Calculated properties

* amorphous SiO2 with 4.1 OH per nm², band of the O-H stretch of hydrogen-bonded OH bonded to Hf (one mode per cell) at the reacting site before the step O-H* + O-Hf(OH)3* → (O)2Hf(OH)2* + H2O (earlier: HfCl4 binds at O-H and loses Cl as HCl, then H2O replaces the grafted group's Cl with OH, releasing HCl (three times)), 1.5 nm² cell: r2SCAN+rVV10 (remark: one small patch, and a learned potential made the glass) mean bond length ⟨r⟩ of the stretching bonds 0.963 angstrom, Cartesian interatomic force constant along the bond 49.0 eV/Å², d_HB(H···O) 2.13 angstrom